crystal  symmetry  theory  minimum optical phonon frequency ω$_{min}$ at the Γ point (imaginary modes negative) [1/cm]
In$_3$Ga$_2$P$_2$As$_3$  R3m  MACE-MPA-0 (machine-learned potential)  35.04